Calculations on SiGe9 (I-4m2) (+1.6% uniaxial strain along [110]) with r²SCAN (remark: without LO-TO splitting) yield a highest optical phonon frequency at Γ of 394 1/cm.

Calculations on HfSi2GeO8 (Cmm2) with MACE-MPA-0 (machine-learned potential) (remark: without LO-TO splitting) yield a highest optical phonon frequency at Γ of 894 1/cm.

Calculations on ordered Cd0.25Zn0.75S0.25Se0.75 (Cm) with r²SCAN (remark: without LO-TO splitting) yield a highest optical phonon frequency at Γ of 295 1/cm.

With r²SCAN, we obtain for BiSc2LiO6 (R3) (at p = 8 GPa) (remark: without LO-TO splitting) a highest optical phonon frequency at Γ of 668 1/cm.

With DFT-LDA, we obtain for Sn3Cu2Sc (P6/mmm) (remark: without LO-TO splitting) a highest optical phonon frequency at Γ of 233 1/cm.

Calculations on InAg4La (F-43m) with HSE (remark: without LO-TO splitting) yield a highest optical phonon frequency at Γ of 209 1/cm.

Calculations on ordered In0.5Ga0.25Al0.25P (P3m1) (at p = 6 GPa) with r²SCAN (remark: without LO-TO splitting) yield a highest optical phonon frequency at Γ of 475 1/cm.

With HSE, we obtain for Ga5CuY (P4/mmm) (remark: without LO-TO splitting) a highest optical phonon frequency at Γ of 221 1/cm.